Simulation summary

## 2×1-reconstructed Si(100) surface with each dimer atom capped by a single hydrogen atom, reaction Si-H* + SiH2Me2 → Si-SiHMe2* + H2 (ligand exchange on a hydrogen-ended surface), 1.18 nm² cell
transition-state theory on r²SCAN+rVV10 results
remark: not checked against measurements
log10 of the rate constant of crossing the barrier in s⁻¹ (from the adsorbed state, 300 °C): -7.0
log10 of the rate constant of crossing the barrier in s⁻¹ (from the adsorbed state, 400 °C): -4.0

## α-cristobalite SiO2(101) with 4.9 single silanols per nm², reaction O-Ni(dmamp)* + H2O → O-Ni(OH)* + Hdmamp (co-reactant's ligand exchange; following O-H* + Ni(dmamp)2 → O-Ni(dmamp)* + Hdmamp; the grafted Ni is bonded to one O and one OH of the surface; dmamp = 1-dimethylamino-2-methyl-2-propoxo), 1.63 nm² cell
r²SCAN+rVV10 results
remark: the reference surface isn't in its lowest form; the reference surface relaxed to a lower form
zero-point correction to the activation barrier (from the adsorbed state): -0.12 eV

## SiH3N(CH3)2* → N(CH3)2* + SiH3* step on a mixed Co/Si-terminated CoSi(100) slab carrying 3.4 co-adsorbed CH2CHCH2 per nm², 1.17 nm² cell
optB88-vdW//rev-vdW-DF2 results
remark: the same calculation in rev-vdW-DF2 missed its lab check on clean surfaces' barriers; the layer rearranges into a higher form than its reference, and a lower one may exist; only an estimate, as no saddle converged
energy of the transition state relative to the gas-phase reactant: 0.68 eV
energy of the transition state less that on the clean surface, both relative to the gas: 1.62 eV

## single Cr adatom at a close-packed step of Cu(100)
transition-state theory on PBEsol with r²SCAN+rVV10's prefactor results
remark: the same calculation in r2SCAN+rVV10 missed its lab check on barriers
rate per path of hopping along the step's foot (25 °C): 5.2e+07 s⁻¹
rate per path of hopping along the step's foot (100 °C): 4.7e+08 s⁻¹
rate per path of hopping along the step's foot (250 °C): 5.8e+09 s⁻¹
rate per path of hopping along the step's foot (400 °C): 2.3e+10 s⁻¹

## Pca2₁ ZrO2, clamped to the polar phase's (011) plane at +1% biaxial strain, in its own lowest orientation
HSE06 on r²SCAN+rVV10 geometries results
remark: not checked against measurements
energy relative to the polar Pca21 film: 0.0 meV per formula unit

## CH2OH adsorbed on a (211) iridium surface already carrying 1.6 ethylcyclopentadienyl ligands per square nanometer, 1.82 nm² cell
optB88-vdW//rev-vdW-DF2 results
remark: the same calculation in rev-vdW-DF2 missed its lab check on clean surfaces
formation energy (against CH4(g), H2O(g) and H2(g)): 0.42 eV

## reactant complex of the gas-phase protolysis Ti(NH2)CpCl2 + NH3 → Ti(NH2)2CpCl + HCl, singlet
ωB97X-D3(BJ) results
H-Cl distance (bond that the reaction forms): 2.71 Å
H-Cl Mayer bond order (bond that the reaction forms): 0.00

## LaCl3(10-10), top La atom (originally bonded to 8 Cl) carrying 2 NMe2 (the surface has 2 Cl fewer), 1.96 nm² cell
r²SCAN+rVV10 results
Bader charge of the La atom: 2.11 e
total Bader charge of the ligands: -1.22 e
outward displacement of the La atom: 0.17 Å
length of the La atom's shortest bond to the surface: 2.94 Å
number of the La atom's remaining bonds to the surface: 6

## ZnO (zinc oxide), Ga_Zn-Vac_Zn associate, net spin 2 μB at charge +1 and 1 μB at charge 0
DD-r²SCAN + one-dimensional multiphonon theory with HSE06 coupling results
remark: the carrier changes its orbital on the way; from an extrapolated curve; near or past the s-wave limit, so it only shows fast capture; such values missed their lab check badly, and real capture can be far faster
direct multiphonon capture cross-section at 300 K (hole capture at charge 0): 2.9e-14 cm²

## rearranged, otherwise bare β-Si3N4(0001) slab with H adatoms at an areal density of 18.7 nm⁻², 1.50 nm² cell
r²SCAN+rVV10 results
remark: a rebuilt layer, which a real surface needn't reach
mean Bader charge before the modification (surface Si bonded to 1 H of the added atoms): 3.09 e
mean Bader charge after the modification (surface Si bonded to 1 H of the added atoms): 3.13 e
mean length of the intact back bonds to N before the modification (surface Si bonded to 1 H of the added atoms): 1.715 Å
mean length of the intact back bonds to N after the modification (surface Si bonded to 1 H of the added atoms): 1.724 Å

## gas-phase ligand exchange MoO2(acac)2 + SiH2Cl2 → MoO2(acac)Cl + SiH2ClOC(CH3)(CHC(CH3)(O)), acac: acetylacetonate
transition-state theory with Eckart tunneling on PBE0-D3(BJ)//ωB97X-D3(BJ) results
remark: not checked against measurements; part of the path wasn't followed, so the barrier may be higher
log10 of the rate constant in cm³ molecule⁻¹ s⁻¹ (100 °C, high-pressure limit): -27.6
log10 of the rate constant in cm³ molecule⁻¹ s⁻¹ (200 °C, high-pressure limit): -25.2
log10 of the rate constant in cm³ molecule⁻¹ s⁻¹ (300 °C, high-pressure limit): -23.5
log10 of the rate constant in cm³ molecule⁻¹ s⁻¹ (400 °C, high-pressure limit): -22.4

## monoclinic HfO2 (space group No. 14), Sn_Hf-Sn_Hf associate, charge -1, spin 1/2, about C1 symmetry, nucleus: O with 2 Hf at 2.02 to 2.10 Å and 1 Sn at 2.09 Å, 2.09 Å from the atom with the most spin
r²SCAN on HSE06 geometries results
remark: this charge is never the stable one
quadrupole coupling eQVzz/h of ¹⁷O: -2.72 MHz
net spin on the atom (in its Voronoi cell): 0.057 electrons

## a Ga vacancy near the interface of HfO2 on GaN(0001), 6.1 Å into the GaN from interface 1, the Ga face, (0001), of GaN against HfO2, at a site bonded to 4 N
HISS results
remark: one site in one model; a metastable level in HSE06; the defect moves or rebonds away from this site; the same calculation in HSE06 missed its lab check
transition level above valence band of GaN (+3/+2): 1.44 eV

## SiO2/4H-SiC(1-100) interface, O atom (bonded to 1 C at 1.44 Å and 1 Si at 1.62 Å with an angle of 122°; 2.6 Å from the defect's centre; 1.0 Å into the amorphous SiO2 from the interface) at a Si dangling bond (backed by three C) (charge 0; spin moment 1 μB; 0.4 Å into the 4H-SiC from the interface) in a stack
PBEsol ΔSCF on HSE06 geometries results
remark: atoms' shifts narrowly missed their lab check; one small model of the interface
initial-state part of the O 1s shift (relative to the mean line inside the amorphous SiO2 without the defect): 0.33 eV
final-state (screening) part of the O 1s shift (relative to the mean line inside the amorphous SiO2 without the defect): -0.93 eV

## amorphous ternary oxide containing indium and gallium in a mole ratio of 1 to 2, In atom (neighbours O at 2.12, 2.13, 2.17, 2.19 and 2.22 Å; H at 2.05 Å; nearest metal In at 2.97 Å; 2.05 Å from the defect) at an O vacancy holding one H (charge 0; as H on metal; the missing O was bonded to 2 In and 2 Ga; nearest metals Ga at 1.8 Å, In at 2.0 Å, In at 2.3 Å, Ga at 2.5 Å and Ga at 3.7 Å)
r2SCAN meta-GGA results
remark: not checked against measurements; a learned potential made the glass; it may ionize in a larger cell; this method's Ga and In couplings were 30 to 70% too small in two measured radicals; the isotropic part lacks core polarization; this form is never the stable one in HSE06
isotropic ¹¹⁵In hyperfine coupling: 115 MHz
principal ¹¹⁵In hyperfine value (smallest in size): 109 MHz
principal ¹¹⁵In hyperfine value (middle in size): 110 MHz
principal ¹¹⁵In hyperfine value (largest in size): 128 MHz

## TaSi2 (tantalum silicide) (space group No. 180), Mn_Ta at the (0001) stacking fault, with a shift of 1/6[2-1-10]
r2SCAN meta-GGA results
magnetic moment of Mn (on the site nearest the fault plane): 2.56 μB
magnetic moment of Mn (far from the fault): 2.56 μB

## the reactant complex of the gas-phase protolysis Pt(CH3)2Cp(OH) + H2O → Pt(CH3)Cp(OH)2 + CH4, singlet
PW6B95-D3(BJ)//ωB97X-D3(BJ) results
remark: not checked against measurements
enthalpy at 298 K relative to the separated reactants: -42.8 kJ/mol

## amorphous ternary oxide containing indium and gallium in a mole ratio of 1 to 5, Ga atom (bonded to 4 O at 1.82 to 1.91 Å), defect-free, quenched sample 4
r²SCAN with semicore states results
remark: such values missed their lab check; a learned potential made the glass; the sign means little, as η is near 1
quadrupole coupling C_Q of ⁷¹Ga: 24.7 MHz

## interstitial O near the interface of SiO2 on the polar faces of Al0.25Ga0.75N, 0.3 Å into the amorphous SiO2 from interface 2, the N face, (000-1), of Al0.25Ga0.75N against SiO2, bonded to 1 Ga + 1 O + 1 Si at charge +2, bonded to 1 Ga + 1 Si at charge -2
TASK results
remark: one site in one model; a metastable level in HSE06; not converged with the cell's size; an unsure charge correction; its depth differs with its charge; the same calculation in HSE06 missed its lab check
transition level above valence band of Al0.25Ga0.75N (-1/-2): 0.19 eV

## surface reaction AlI3(ads) → AlI2(ads) + I(ads) on Al/Rh-terminated RhAl(110) initially covered with CH2CHCH2 at 3.0 per nm², 1.01 nm² cell
harmonic transition-state theory on RPBE//rev-vdW-DF2 results
remark: no saddle, and the path may rise further; may be too fast, as any rise to the separated fragments isn't counted
log10 of the forward rate constant in s⁻¹ (200 °C): 2.6
log10 of the forward rate constant in s⁻¹ (300 °C): 4.3
log10 of the forward rate constant in s⁻¹ (400 °C): 5.5
log10 of the reaction probability per collision from the gas (300 °C, if the layer doesn't block it): -10.5

## clean TiN(100), surface Ti atom (bonded to 5 N, and to F of the adsorbate; 0.1 Å below the adsorbate-free surface's top heavy atom; one of 4 alike) beside intact adsorbed TaF5, coverage 0.86 per nm²
PBEsol ΔSCF on r²SCAN+rVV10 geometries results
remark: its lab check passed, but had no case like this; its calibration, in a metal, may not carry over
core-level Ti 2p3/2 binding energy (from the Fermi level, calibrated to one measured line): 454.85 eV

## diamond (C), Mg_C-Si_C associate, charge -1, spin 1/2, about Cs symmetry, nucleus: Mg with 9 C at 1.80 to 2.22 Å and 1 Si at 2.22 Å, part of the defect, 1.8 Å from the atom with the most spin
PBEsol on HSE06 geometries results
quadrupole coupling eQVzz/h of ²⁵Mg: -16.2 MHz
net spin on the atom (in its Voronoi cell): 0.026 electrons

## clean AlN(10-10), surface N atom (bonded to 2 Al, and to Ti of the adsorbate; 0.3 Å above the adsorbate-free surface's top heavy atom) beside the adsorbed product of the step TiCl4 → TiCl3* + Cl*, coverage 1.08 per nm²
r²SCAN on r²SCAN+rVV10 geometries results
remark: the product may have lower forms
Bader charge of N (ground state): -1.76 e
Bader charge of N (with the core hole, counting its charge): -1.43 e

## amorphous ternary oxide containing gallium and zinc in a mole ratio of 2 to 1, O atom (bonded to 1 Ga and 2 Zn; 2.83 Å from the defect) at an O vacancy with one H 2.2 Å away (charge -1; as H on metal; the missing O was bonded to 2 Ga and 1 Zn; the metals nearest to the vacant site are Ga at 1.2 Å, Zn at 1.9 Å, Ga at 2.4 Å, Ga at 2.7 Å and Zn at 3.1 Å)
r2SCAN meta-GGA results
remark: not checked against measurements; a learned potential made the glass; metals trap two of the electrons; without the cell's charged background, about 0.2 eV higher per unit of positive charge; with the core hole its sign may differ
initial-state O 1s binding-energy shift (relative to its element's mean in the defect-free film): -0.43 eV
initial-state O 1s binding-energy shift (relative to the same atom without the defect): 0.09 eV